- hafnium(IV) nitride (Pnma, No. 62): PET-MAD-S 1.6+D3(BJ) (machine-learned potential) (remark: without LO-TO splitting) highest optical phonon frequency at Γ 792 cm⁻¹
- BeZn3SSe3 (P3m1): PET-MAD-S 1.6 (machine-learned potential) bulk modulus K 67 GPa